Calculated properties

Within optB86b-vdW, Cr3GaRhV3 (R3) is found to have a D(E) averaged from about 0.2 eV below to about 0.2 eV above E_F of 1.496 states/eV per atom. Ti5TaSb2 (P-4m2) (+2% uniaxial strain along [001]) was studied in AM05 (remark: doubtful: the average over energy may be far from the value at the Fermi level itself, and can even change the other way), where its D(E) averaged from about 0.2 eV below to about 0.2 eV above E_F equals 1.565 states/eV per atom. Within PBEsol+SOC, HfPd4Sn3 (R-3m) (on the lattice of HfPd4Al3) is found to have a D(E) averaged from about 0.2 eV below to about 0.2 eV above E_F of 0.388 states/eV per atom. Within BEEF-vdW, La4InGaN2 (P-6m2) is found to have a D(E) averaged from about 0.2 eV below to about 0.2 eV above E_F of 1.156 states/eV per atom. Within r2SCAN meta-GGA, Al5NbW2 (I4/mmm) is found to have a D(E) averaged from about 0.2 eV below to about 0.2 eV above E_F of 0.478 states/eV per atom, a G_Hill of 65.56 GPa, an isotropic Young's modulus in the Voigt–Reuss–Hill (VRH) scheme of 173.9 GPa, an elastic stiffness constant C11 of 215.8 GPa, an elastic stiffness constant C12 of 196.2 GPa and an elastic stiffness constant C13 of 105.3 GPa. Within HSE06 hybrid DFT, InCu5Sn2 (Pmm2) is found to have a D(E) averaged from about 0.2 eV below to about 0.2 eV above E_F of 0.224 states/eV per atom. Ba4Pd (Pm-3m) (on the lattice of Ba4Ni) was studied in r2SCAN meta-GGA, where its D(E) averaged from about 0.2 eV below to about 0.2 eV above E_F equals 0.789 states/eV per atom, its G_Hill equals 8.89 GPa, its isotropic Young's modulus in the Voigt–Reuss–Hill (VRH) scheme equals 22.76 GPa, its elastic stiffness constant C11 equals 30.42 GPa, its elastic stiffness constant C12 equals 10.67 GPa and its elastic stiffness constant C44 equals 8.29 GPa. Within DFT-LDA, Al4Cu5Ta (P4/mmm) (on the lattice of TaCo5Al4) is found to have a D(E) averaged from about 0.2 eV below to about 0.2 eV above E_F of 0.260 states/eV per atom.